Computed values

| Compound | Space group | System | Theory | Remark | Change in the work of rigid separation from the pure host value, per nickel atom [eV] | σ_max of the rigid traction–separation curve [GPa] | Peak traction change Δσ_max/σ_max,0 relative to the pure crystal [%] |
|---|---|---|---|---|---|---|---|
| Ru | P63/mmc | cleavage through a sheet of Ni on Ru sites in the (0001) plane, 3.95 Ni per nm² or 1 per 4 primitive cells of the plane, neutral cell, cut between atomic planes 2.13 Å apart | r²SCAN | not checked against measurements | -0.61 | 37.4 | -5.5 |